DFT results

* TiW3 (R-3m, rhombohedral): r²SCAN energy of formation -0.02 eV/atom
* Rh3B2 (R-3c, rhombohedral), spin-orbit: if heavy: r²SCAN phonon-limited resistivity at 300 K along the best direction in r2SCAN, with any correction for spin-orbit coupling 20.49 μΩ cm, ratio of the highest to the lowest resistivity by direction in r2SCAN, with any correction for spin-orbit coupling 1.86, phonon-limited resistivity at 77 K by Ziman's formula in r2SCAN, with any correction for spin-orbit coupling 3.49 μΩ cm, rise of the phonon-limited resistivity with temperature at 300 K in r2SCAN, with any correction for spin-orbit coupling 0.385 % per K, Drude lifetime of the electrons at 300 K 11.9 fs, plasma energy in r2SCAN 4.11 eV